First-principles data

The (010) surface of VTa₂C₃ (Immm) (6.5 Å film) was studied in PBEsol (remark: doubtful), where its electronic density of states near the Fermi level (within about 0.2 eV) equals 0.475 states/eV per atom. Within PBE, the (101̄0) surface of SiAl₂ (P3̄m1) (7.4 Å film) is found to have an electronic density of states near the Fermi level (within about 0.2 eV) of 0.381 states/eV per atom. Within PBEsol, the (010) surface of MoWO₅ (Amm2) (9.3 Å film) is found to have an electronic density of states near the Fermi level (within about 0.2 eV) of 0.313 states/eV per atom. Within LDA, a sheet of LuTaS2Se2 (Pm) (1 layer) is found to have an electronic density of states near the Fermi level (within about 0.2 eV) of 0.135 states/eV per atom. Within vdW-DF-C09, the (0001) surface of Cu2ZrP2 (P-3m1) (12.2 Å film) is found to have an electronic density of states near the Fermi level (within about 0.2 eV) of 0.181 states/eV per atom. Within PBE, B11 AgTi is found to have an electronic density of states near the Fermi level (within about 0.2 eV) of 0.471 states/eV per atom and an avg. Fermi velocity vF of 3.894 10⁵ m/s. The (0001) surface of hcp Fe (21.1 Å film) was studied in PBE (remark: doubtful), where its electronic density of states near the Fermi level (within about 0.2 eV) equals 1.355 states/eV per atom. A (001) surface slab of Co (about 10 Å thick, with Cu for the outermost Co) was studied in rVV10 (remark: doubtful), where its electronic density of states near the Fermi level (within about 0.2 eV) equals 0.986 states/eV per atom, its spin polarisation of the electronic states near the Fermi level equals -65.82 % and its maximum atom-resolved spin moment equals 1.586 Bohr magnetons. The (100) surface of Al₅Ni₂ (C2/m) (4.4 Å film) was studied in LDA, where its electronic density of states near the Fermi level (within about 0.2 eV) equals 0.592 states/eV per atom. Within r2SCAN, the (100) surface of MoW₂Si₆ (Fmmm) (9.1 Å film) is found to have an electronic density of states near the Fermi level (within about 0.2 eV) of 0.437 states/eV per atom. The (001) surface of Cu (Fm-3m) (10.9 Å film) was studied in PBE, where its electronic density of states near the Fermi level (within about 0.2 eV) equals 0.304 states/eV per atom. The (001) surface of CuAl₂ (P2/m) (19.6 Å film) was studied in r2SCAN+rVV10, where its electronic density of states near the Fermi level (within about 0.2 eV) equals 0.318 states/eV per atom. L21 InCu₂La was studied in PBE+D4, where its electronic density of states near the Fermi level (within about 0.2 eV) equals 0.388 states/eV per atom and its avg. Fermi velocity vF equals 5.394 10⁵ m/s. A two-dimensional crystal of PtTiSe₂Te₂ (Pm) (2 layers) was studied in r2SCAN+D3(BJ), where its electronic density of states near the Fermi level (within about 0.2 eV) equals 0.202 states/eV per atom. Within LDA, TiCoNiAl (P4mm) is found to have an electronic density of states near the Fermi level (within about 0.2 eV) of 0.936 states/eV per atom and an avg. Fermi velocity vF of 2.663 10⁵ m/s. Within LDA, the (101̄0) surface of AlSc₂ (P6₃/mmc) (8.4 Å film) is found to have an electronic density of states near the Fermi level (within about 0.2 eV) of 1.085 states/eV per atom. Within revPBE+D3(BJ), a two-dimensional crystal of GaAuS₂ (R3m) (1 layer) is found to have an electronic density of states near the Fermi level (within about 0.2 eV) of 0.190 states/eV per atom. Within r2SCAN, the (100) surface of Ti₂ZrHf₃N₆ (C2/m) (14.1 Å film) is found to have an electronic density of states near the Fermi level (within about 0.2 eV) of 0.406 states/eV per atom. Within vdW-DF-cx, the (110) surface of RuCoSi2 (P4/mmm) (8.1 Å film) is found to have an electronic density of states near the Fermi level (within about 0.2 eV) of 0.392 states/eV per atom. Within LDA, the (101) surface of Fe₂RbAs₂ (I4/mmm) (10.7 Å film) is found to have an electronic density of states near the Fermi level (within about 0.2 eV) of 0.903 states/eV per atom and a maximum atom-resolved spin moment of 1.990 Bohr magnetons. Within PBE, Ta₃CN₂ (Amm2) is found to have an electronic density of states near the Fermi level (within about 0.2 eV) of 0.217 states/eV per atom. The (001) surface of MnP-type NiSi (11.2 Å film) was studied in PBE, where its electronic density of states near the Fermi level (within about 0.2 eV) equals 0.393 states/eV per atom. A (001) surface slab of MnSe (about 8 Å thick, with Fe for the outermost Mn) was studied in PBEsol, where its electronic density of states near the Fermi level (within about 0.2 eV) equals 1.799 states/eV per atom, its spin polarisation of the electronic states near the Fermi level equals -54.81 % and its maximum atom-resolved spin moment equals 3.776 Bohr magnetons. The (100) surface of NiZrSi₂ (Pmn2₁) (5.8 Å film) was studied in PBE, where its electronic density of states near the Fermi level (within about 0.2 eV) equals 0.645 states/eV per atom. The (010) surface of MoWGeSi₃ (Amm2) (9.1 Å film) was studied in PBE+rVV10L (remark: doubtful), where its electronic density of states near the Fermi level (within about 0.2 eV) equals 0.507 states/eV per atom. B2 AlNi was studied in r2SCAN, where its electronic density of states near the Fermi level (within about 0.2 eV) equals 0.413 states/eV per atom and its avg. Fermi velocity vF equals 7.422 10⁵ m/s. The (001) surface of YP (Fm-3m) (16.8 Å film) was studied in PBE, where its electronic density of states near the Fermi level (within about 0.2 eV) equals 0.095 states/eV per atom. The (110) surface of W4Mo3 (I4/mmm) (11.1 Å film) was studied in PBEsol (remark: doubtful), where its electronic density of states near the Fermi level (within about 0.2 eV) equals 0.811 states/eV per atom. ordered Hf₀.₅Zr₀.₅Si (P2₁/m) was studied in RPBE, where its electronic density of states near the Fermi level (within about 0.2 eV) equals 0.252 states/eV per atom. The (112̄0) surface of hexagonal SnPt (8.2 Å film) was studied in r2SCAN, where its electronic density of states near the Fermi level (within about 0.2 eV) equals 0.568 states/eV per atom. Within PBEsol, the (100) surface of NiCo₂Fe (I4̄m2) (7.0 Å film) is found to have an electronic density of states near the Fermi level (within about 0.2 eV) of 1.125 states/eV per atom, a spin polarisation of the electronic states near the Fermi level of -65.89 % and a maximum atom-resolved spin moment of 2.896 Bohr magnetons. Within LDA, a (100) surface slab of Pd₂CaAs₂ (about 9 Å thick (on the ordered crystal's own axes)) (remark: doubtful) is found to have an electronic density of states near the Fermi level (within about 0.2 eV) of 0.447 states/eV per atom.